DFT results

Calculations on tetragonal Ag2ZnSiS4 (space group I-4) with PBEsol yield a CBM effective mass of 0.19 m₀.
Calculations on tetragonal Nb2Ga (space group I4/mmm) with LDA yield a ΔEf of -0.2 eV atom⁻¹.